Simulation summary

δ′-Ti2N (space group #141) by LDA => N(E) within ~0.4 eV of E_F 0.495 states/eV per atom
Cu7SrO12 (space group #204) by HSE06 => N(E) within ~0.4 eV of E_F 0.210 states/eV per atom
La3Ga3Al (space group P-1), Sr substituting for La (next to 4 Al and 7 Ga), 1 in 12 by PBEsol => N(E) within ~0.4 eV of E_F 0.685 states/eV per atom
Rh7Ir (space group #225), substitutional Ni impurity at the Ir site (NiIr), 1 of 4 replaced by r²SCAN => N(E) within ~0.4 eV of E_F 1.287 states/eV per atom
In3Te4 (space group #166), substitutional Cl impurity at the Te site (ClTe) (3-fold site), 1 of 16 replaced by OFR2 (remark: doubtful) => N(E) within ~0.4 eV of E_F 0.252 states/eV per atom
InAu3Y3Mg2 (space group #8), substitutional Pd impurity at the Au site (PdAu) (next to 2 In, 4 Mg and 3 Y), 1 of 9 replaced by HSEsol => N(E) within ~0.4 eV of E_F 0.552 states/eV per atom
L12 SnPt3, substitutional Si impurity at the Sn site (SiSn), 1 of 8 replaced by HISS => N(E) within ~0.4 eV of E_F 0.243 states/eV per atom
ZnAuZr2 (space group #139) by HSE06 => N(E) within ~0.4 eV of E_F 0.822 states/eV per atom
Au8Ag3 (space group C2/m) by r²SCAN => N(E) within ~0.4 eV of E_F 0.264 states/eV per atom
Sn4Cu3Ag9 (space group #6), neutral interstitial H (H(i)), simulation box of 32 atoms by PBEsol (remark: doubtful: the k-mesh, or the interpolation on it, may be too coarse) => N(E) within ~0.4 eV of E_F 0.276 states/eV per atom
VTi2ScO6 (space group #146), neutral Sc vacancy (Vac(Sc)), simulation box of 40 atoms by PBEsol => N(E) within ~0.4 eV of E_F 0.476 states/eV per atom, spin polarization near the Fermi level 14.80 %, net spin magnetisation per cell 10.94 Bohr magnetons, max. atomic spin moment m_s 1.786 Bohr magnetons
B1 ZrN by LDA => N(E) within ~0.4 eV of E_F 0.323 states/eV per atom
ordered Ta1.25Nb0.75C (space group #8) by TPSS => N(E) within ~0.4 eV of E_F 0.345 states/eV per atom
MoWZr2S8 (space group #6), neutral S vacancy (VS) (site 2 of 8), simulation box of 24 atoms by HISS => N(E) within ~0.4 eV of E_F 0.229 states/eV per atom
Pt2IrLa3 (space group #12) by mBEEF => N(E) within ~0.4 eV of E_F 0.606 states/eV per atom
Al4PtCo2 (space group #12) by r²SCAN => N(E) within ~0.4 eV of E_F 0.408 states/eV per atom, mixing enthalpy with respect to R-3m Pt3Al4 and R-3m Co3Al4 11.54 meV atom⁻¹